PBEsol predicts that AlInCaSe4 (I-4) ((100)-plane biaxial strain: +2%, cell clamped out of plane) has an elastic strain energy of 3.510 meV per atom and a mean in-plane stress σ∥ (positive = tensile) of 1.028 GPa.

r²SCAN gives Cd5Hg3Se6Te2 (R3m) (-1.5% uniaxial strain along [1-100]) an elastic strain energy of 0.789 meV per atom and a stress along the uniaxial loading direction (positive for tension) of -0.570 GPa.

PBEsol gives tetragonal palladium monosulfide (uniaxially strained by +2.4% along [100]) an elastic strain energy of 2.770 meV per atom and a stress along the uniaxial loading direction (positive for tension) of 2.280 GPa.

EAM (force field) gives AgPt5 (P4/mmm) (biaxial ε∥ = -0.8%, (100) plane) an elastic strain energy of 1.714 meV per atom and a mean in-plane stress σ∥ (positive = tensile) of -2.287 GPa.

PET-MAD-S 1.6 (machine-learned potential) predicts that Nb6Co (I4/mmm) (uniaxially strained by +1.5% along [001]) has an elastic strain energy of 1.706 meV per atom and a stress along the uniaxial loading direction (positive for tension) of 2.241 GPa.

MACE-MPA-0 (machine-learned potential) gives CoPtIr2Ge2Si6 (Pm) (-1% biaxial strain in the (001) plane) an elastic strain energy of 1.482 meV per atom and a mean in-plane stress σ∥ (positive = tensile) of -1.508 GPa.

MACE-MPA-0 (machine-learned potential) predicts that NiPt2Pd3Fe2 (Amm2) (-4.5% strain along [010], no Poisson relaxation) has an elastic strain energy of 34.22 meV per atom and a stress along the uniaxial loading direction (positive for tension) of -18.59 GPa.

PBEsol predicts that YNaRbCsCl6 (F-43m) (biaxial ε∥ = -1.6%, (001) plane) has an elastic strain energy of 2.930 meV per atom and a mean in-plane stress σ∥ (positive = tensile) of -0.903 GPa.

AM05 gives Li2SiO3 (dilithium metasilicate) (Cmc21) (uniaxially strained by +3.6% along [010]) an elastic strain energy of 4.093 meV per atom and a stress along the uniaxial loading direction (positive for tension) of 3.459 GPa.

r²SCAN+rVV10 predicts that HfSSe (P63mc) (uniaxially strained by +0.75% along [1-100]) has an elastic strain energy of 0.505 meV per atom and a stress along the uniaxial loading direction (positive for tension) of 0.975 GPa.

PET-OMAD-S (machine-learned potential) gives SnGa6Pd8Ge (R3) (biaxial ε∥ = +0.5%, (0001) plane) an elastic strain energy of 0.443 meV per atom and a mean in-plane stress σ∥ (positive = tensile) of 0.912 GPa.

PET-OMat-S+D3(BJ) (machine-learned potential) gives TiNBr (titanium nitride bromide) (R-3m) (biaxial ε∥ = +0.75%, (0001) plane) an elastic strain energy of 1.148 meV per atom and a mean in-plane stress σ∥ (positive = tensile) of 1.500 GPa.

rVV10 gives C18H10Cl2O2S2 (P-1) (uniaxially strained by +1.5% along [100]) an elastic strain energy of 0.079 meV per atom and a stress along the uniaxial loading direction (positive for tension) of 0.158 GPa.

Stillinger-Weber (force field) predicts that Zn4Cd2STe2Se3 (Cm) (biaxial ε∥ = -3%, (001) plane) has an elastic strain energy of 20.58 meV per atom and a mean in-plane stress σ∥ (positive = tensile) of -4.454 GPa.

r²SCAN gives Ga5InP2Sb4 (P3m1) (biaxial ε∥ = -0.75%, (0001) plane) an elastic strain energy of 1.337 meV per atom and a mean in-plane stress σ∥ (positive = tensile) of -1.015 GPa.

MACE-MPA-0 (machine-learned potential) gives CrRb3Te4 (I-43m) (biaxial ε∥ = -0.5%, (001) plane) an elastic strain energy of 0.166 meV per atom and a mean in-plane stress σ∥ (positive = tensile) of -0.120 GPa.

MACE-MPA-0 (machine-learned potential) predicts that CuPt5Co4 (P4/mmm) (biaxial ε∥ = +1%, (001) plane) has an elastic strain energy of 2.264 meV per atom and a mean in-plane stress σ∥ (positive = tensile) of 2.611 GPa.

r²SCAN gives K4Cd4As2BiSb (I4mm) (biaxial ε∥ = -1.2%, (110) plane) an elastic strain energy of 1.663 meV per atom and a mean in-plane stress σ∥ (positive = tensile) of -0.754 GPa.

r²SCAN gives In2ZnGeO6 (R3) (-2.4% strain along [0001], no Poisson relaxation) an elastic strain energy of 4.887 meV per atom and a stress along the uniaxial loading direction (positive for tension) of -5.367 GPa.

r²SCAN predicts that AlSiSb (P3m1) (biaxial ε∥ = -1.5%, (11-20) plane) has an elastic strain energy of 5.246 meV per atom and a mean in-plane stress σ∥ (positive = tensile) of -2.154 GPa.

CHGNet 0.3.0 (machine-learned potential) gives MnScCsI6 (P312) (biaxial ε∥ = +1.5%, (0001) plane) an elastic strain energy of 0.813 meV per atom and a mean in-plane stress σ∥ (positive = tensile) of 0.183 GPa.

MACE-MPA-0 (machine-learned potential) predicts that Li7Pt (Fm-3m) (biaxial ε∥ = +2%, (001) plane) has an elastic strain energy of 0.346 meV per atom and a mean in-plane stress σ∥ (positive = tensile) of 0.135 GPa.

GFN1-xTB (tight binding) predicts that Ge3Sn8C (P3m1) (-1.5% biaxial strain in the (0001) plane) has an elastic strain energy of 3.476 meV per atom and a mean in-plane stress σ∥ (positive = tensile) of -1.393 GPa.

PET-MAD-S 1.6+D3(BJ) (machine-learned potential) gives Bi2UO6 (P-3m1) (biaxial ε∥ = +1.5%, (0001) plane) an elastic strain energy of 5.131 meV per atom and a mean in-plane stress σ∥ (positive = tensile) of 3.873 GPa.